First-principles data

Q: What does GGA-PBEsol give for an atomically thin sheet of BiSbSe2Te (+3% biaxial strain in its plane)?
A: The CBM depth below vacuum is 5.15 eV.

Task: estimate the GW (G0W0 from PBE) result for InGaAlN3 in P21.
Answer: calculated minimum direct band gap 2.638 eV

Q: What does GFN1-xTB (tight binding) give for ordered Ge0.2Si0.8C in R3m?
A: The calculated minimum direct band gap is 3.257 eV.

Q: What does GGA-PBEsol give for MoSi4Ti2W in Pmm2 (-3% biaxial strain in the (001) plane)?
A: The a is 2.958 angstrom, the b lattice parameter is 7.766 angstrom, the lattice parameter c is 4.902 angstrom, the density ρ is 7.195 g/cm^3, the average nearest-neighbor distance is 2.556 angstrom and the shortest W nearest-neighbour distance is 2.560 angstrom.